Li4Mn8Fe3AlO16 (Pm) was studied in r²SCAN+U, where its shear modulus equals 34 GPa and its Young's modulus equals 90 GPa.
Y2Mg4C3Se (P21/c) was studied in r²SCAN+rVV10, where its magnetic moment equals 0.00 μB/atom.